Simulation summary

formula & symmetry & method & Y 4d projected DOS at the Fermi level (states/eV per Y atom) & Cu 3d projected DOS at the Fermi level (states/eV per Cu atom) & V 3d projected DOS at the Fermi level (states/eV per V atom) & O 2p projected DOS at the Fermi level (states/eV per O atom) \\
\hline
YCu$_3$V$_4$O$_{12}$ & C2/m & r2SCAN+U & 0.005 & 0.14 & 0.37 & 0.033 \\